Compound; System; Method; Remark; Result
bare ruthenium(0001); "bis(ethylcyclopentadienyl)ruthenium adsorbed on a full inhibitor layer of 1-hexyne (bound by BuCCH → C6H9* + ½ H2; 6.3 per nm²), 1.57 nm² cell"; transition-state theory on optB88-vdW//r2SCAN+rVV10; "not checked against measurements; with estimated vibrations"; "log10 of the rate constant of molecular desorption in s⁻¹ (150 °C) 10.2; log10 of the rate constant of molecular desorption in s⁻¹ (250 °C) 11.8; log10 of the rate constant of molecular desorption in s⁻¹ (350 °C) 12.8"
bare copper(111); "tetrakis(dimethylamido)hafnium adsorbed on a full inhibitor layer of ethanethiol (bound by EtSH → C2H5S* + ½ H2; 6.1 per nm²), 1.48 nm² cell"; transition-state theory on optB88-vdW//r2SCAN+rVV10; "not checked against measurements; with estimated vibrations"; log10 of the rate constant of molecular desorption in s⁻¹ (150 °C) 12.1
a-SiO2 (4.1 OH/nm²); "pentakis(dimethylamido)tantalum adsorbed on a full inhibitor layer of bis(dimethylamino)dimethylsilane (bound by SiMe2(NMe2)2 + H* → SiC4H12N* + C2H7N; 2.1 per nm²), 1.45 nm² cell"; transition-state theory on rev-vdW-DF2//r2SCAN+rVV10; "not checked against measurements; one patch of a glass that a learned potential made; the slab has a lower form; with estimated vibrations"; log10 of the rate constant of molecular desorption in s⁻¹ (150 °C) 12.0
a-Si3N4 surface bearing 4.3 NH2 groups and 4.3 NH groups per nm²; "tricarbonyl(trimethylenemethane)ruthenium adsorbed on a full inhibitor layer of hexafluoroacetylacetone (enol) (bound by Hhfac + NH2* → C5HO2F6* + NH3; 1.7 per nm²), 1.16 nm² cell"; transition-state theory on optB88-vdW//r2SCAN+rVV10; "not checked against measurements; one patch of a glass that a learned potential made; the slab has a lower form; with estimated vibrations"; "log10 of the rate constant of molecular desorption in s⁻¹ (150 °C) 10.7; log10 of the rate constant of molecular desorption in s⁻¹ (250 °C) 12.0; log10 of the rate constant of molecular desorption in s⁻¹ (350 °C) 12.9"
bare tungsten(110); "methoxo(methyl)bis(methylcyclopentadienyl)hafnium adsorbed on a full inhibitor layer of butylphosphonic acid (bound by BuPO3H2 → PC4H10O3* + ½ H2; 5.4 per nm²), less one molecule per cell,, 1.48 nm² cell"; transition-state theory on optB88-vdW//r2SCAN+rVV10; "not checked against measurements; the reference layer relaxed to a lower form; with estimated vibrations"; "log10 of the rate constant of molecular desorption in s⁻¹ (150 °C) 9.8; log10 of the rate constant of molecular desorption in s⁻¹ (250 °C) 11.5; log10 of the rate constant of molecular desorption in s⁻¹ (350 °C) 12.6"
bare TiN(100) surface; "bis(ethylcyclopentadienyl)ruthenium adsorbed on a full inhibitor layer of acetylacetone (enol) (bound by Hacac → C5H7O2* + ½ H2; 3.4 per nm²), 1.78 nm² cell"; transition-state theory on optB88-vdW//r2SCAN+rVV10; "not checked against measurements; its electronic state is in doubt; with estimated vibrations"; "log10 of the rate constant of molecular desorption in s⁻¹ (150 °C) 10.3; log10 of the rate constant of molecular desorption in s⁻¹ (250 °C) 11.8; log10 of the rate constant of molecular desorption in s⁻¹ (350 °C) 12.8"
Si(100)-(2×1), with one H on each dimer atom; TiI4 adsorbed, 1.18 nm² cell; transition-state theory on optB88-vdW//r2SCAN+rVV10; not checked against measurements; "log10 of the rate constant of molecular desorption in s⁻¹ (150 °C) 11.2; log10 of the rate constant of molecular desorption in s⁻¹ (250 °C) 12.3"